Simulation summary

| Formula | Space group | Functional | Result |
|---|---|---|---|
| orthorhombic La3IrSi2 | No. 62 | r2SCAN meta-GGA | maximum ρλ over the transport axes 123 ×10⁻¹⁶ Ω m² |
| triclinic MnAlW2O8 | No. 2 | r2SCAN+U shifted to the HSE06 gap | zero-frequency electronic refractive index 2.45; high-frequency dielectric constant 5.99; index of refraction at 589 nm 2.66; zero-frequency electronic birefringence Δn(0) 0.192; optical birefringence at 589 nm 0.346; lowest photon energy with direct absorption coefficient α_dir ≥ 1 μm⁻¹ 1.33 eV |
| Li2AgNp3S8 | R3m | r2SCAN meta-GGA | me* (DOS) 4.2 m₀; effective density of states for electrons at room temperature 2.2e+20 per cm³; energy distance to the next-lowest conduction band with the same spin orientation 0.15 eV; separation between Ec↑ and Ec↓ 1.10 eV; effective mass of a hole (m*h) 2.8 m₀; valence band DOS mass 2.3 m₀ |
| Ta5GaP2 | I4/mcm | r2SCAN meta-GGA | 5d-projected electron count per Ta site in the occupied bands 4.1; occupied Ta 5d band centre relative to EF -3.13 eV; 4s-projected electron count per Ga site in the occupied bands 1.1; occupied Ga 4s band centre relative to EF -7.97 eV; 4p-projected electron count per Ga site in the occupied bands 2.6; occupied Ga 4p band centre relative to EF -3.46 eV |
| C6H12O | Pc | r2SCAN+rVV10 | elastic tensor component C46 -1.2 GPa |
| monoclinic Pt3AgP | No. 12 | r2SCAN meta-GGA | reflectance at a wavelength of 450 nm 45 %; reflectance at a wavelength of 550 nm 50 %; reflectance at a wavelength of 633 nm 53 %; reflectance at a wavelength of 650 nm 54 % |
| cubic Ba6Bi2ON | No. 225 | r2SCAN+rVV10 | imaginary part of the interband dielectric function at 3 eV 9.6; imaginary part of the interband dielectric function at 5 eV 4.2 |
| orthorhombic Rb2Zn5As4 | No. 63 | r2SCAN meta-GGA | Zn–As nearest-neighbor distance 2.48 Å; Rb–As nearest-neighbor distance 3.43 Å |